According to DFT (r2SCAN), CsRbIn2F6 (space group I-4, no. 82) has a density of 4.66 g/cm³, an energy above competing phases of 44 meV/atom and a cohesive energy of 3.86 eV/atom. According to DFT (r2SCAN), CuPtSbSe3 (space group P21) has a density of 8.28 g/cm³, an energy above competing phases of 78 meV/atom, a cohesive energy of 3.56 eV/atom and a states at Fermi level of 0.20 per eV per atom. At the DFT (r2SCAN) level, Mn3Ni8Al5 (space group Pm-3m, no. 221) shows a density of 6.70 g/cm³, an energy above competing phases of 15 meV/atom, a cohesive energy of 4.59 eV/atom and a states at Fermi level of 0.62 per eV per atom. At the DFT (r2SCAN) level, KAgO (space group I4/mmm) shows a density of 4.11 g/cm³, an energy above competing phases of -58 meV/atom and a cohesive energy of 3.07 eV/atom. When KAgO (tetragonal, I-4) is measured, the density is 4.01 g/cm³ (directly measured density). At the r2SCAN+rVV10 level, Rb2LaSbSe4 (space group Cm, no. 8) shows a density of 4.82 g/cm³, an energy above competing phases of 33 meV/atom and a cohesive energy of 3.86 eV/atom. At the r2SCAN+U level, Mg2Fe2O5 (space group Cmcm, no. 63) shows a density of 4.54 g/cm³ and an energy above competing phases of 73 meV/atom. At the DFT (r2SCAN) level, AgSH (space group P212121) shows a density of 4.24 g/cm³, an energy above competing phases of 7 meV/atom and a cohesive energy of 2.85 eV/atom. According to r2SCAN+rVV10, monoclinic Cu2SnS3 has a density of 4.80 g/cm³, an energy above competing phases of 21 meV/atom and a cohesive energy of 3.92 eV/atom. In the lab, Cu2SnS3 (Cc) shows a density of 4.708 g/cm³ (monoclinic, X-ray density). At the DFT (r2SCAN) level, Ag4SeS (space group Amm2, no. 38) shows a density of 7.10 g/cm³, an energy above competing phases of 16 meV/atom and a cohesive energy of 2.94 eV/atom. In experiments on Ag4SeS (aguilarite, P21/c), the density is 7.59 g/cm³. According to DFT (r2SCAN), AgRe2O8 (space group P-4m2, no. 115) has a density of 4.53 g/cm³ and a cohesive energy of 5.04 eV/atom. According to DFT (r2SCAN), Y7ScO12 (space group R-3) has a density of 4.92 g/cm³, an energy above competing phases of 3 meV/atom and a cohesive energy of 7.22 eV/atom. At the DFT (r2SCAN) level, AgTaKr2Cl6 (space group Fm-3m, no. 225) shows a density of 4.01 g/cm³, an energy above competing phases of 65 meV/atom and a cohesive energy of 2.89 eV/atom. According to DFT (r2SCAN), Na2CoN (space group P4/mmm) has a density of 2.39 g/cm³, an energy above competing phases of -40 meV/atom and a cohesive energy of 3.03 eV/atom. According to DFT (r2SCAN), K2Be2Ir2O9 (space group P-3m1, no. 164) has a density of 5.54 g/cm³, an energy above competing phases of 146 meV/atom and a cohesive energy of 4.74 eV/atom. At the DFT (r2SCAN) level, EuW2Si2N (space group P4/mmm, no. 123) shows a density of 10.36 g/cm³, an energy above competing phases of 150 meV/atom, a cohesive energy of 5.87 eV/atom and a states at Fermi level of 0.59 per eV per atom. At the DFT-PBE level, Sc8Ru3Ir2 (space group Pm-3m, no. 221) shows a density of 6.67 g/cm³, an energy above competing phases of 69 meV/atom, a cohesive energy of 5.79 eV/atom and a states at Fermi level of 0.32 per eV per atom. According to DFT (r2SCAN), Bi2O2(SeO3) (space group Aem2, no. 39) has a density of 7.88 g/cm³, an energy above competing phases of 33 meV/atom and a cohesive energy of 3.81 eV/atom. At the DFT-PBE level, tridymite-type AlPO4 (space group P63mc, no. 186) shows a density of 1.88 g/cm³, an energy above competing phases of 15 meV/atom and a cohesive energy of 5.85 eV/atom. In the lab, AlPO4 (berlinite (trigonal), P3121) shows a density of 2.62 g/cm³ (from lattice parameters). According to DFT-PBE, LaZrBO5 (space group C2/c) has a density of 5.34 g/cm³, an energy above competing phases of 165 meV/atom and a cohesive energy of 7.08 eV/atom. At the DFT (r2SCAN) level, TiNb2Os3 (space group P2/m) shows a density of 14.30 g/cm³, an energy above competing phases of 27 meV/atom, a cohesive energy of 7.39 eV/atom and a states at Fermi level of 0.48 per eV per atom. According to r2SCAN+U, Mn2VO4 (space group I41/amd) has a density of 4.72 g/cm³ and an energy above competing phases of 56 meV/atom. According to DFT (r2SCAN), B31 MnP has a density of 5.78 g/cm³, an energy above competing phases of -54 meV/atom, a cohesive energy of 3.87 eV/atom and a states at Fermi level of 0.47 per eV per atom. As measured, MnP (Pnma) has a density of 5.706 g/cm³ (X-ray). According to r2SCAN+U, CoNbF6 (space group P-1) has a density of 3.99 g/cm³ and an energy above competing phases of 39 meV/atom. According to DFT (r2SCAN), CuNi3O4 (space group Cmmm, no. 65) has a density of 6.88 g/cm³ and a cohesive energy of 4.68 eV/atom.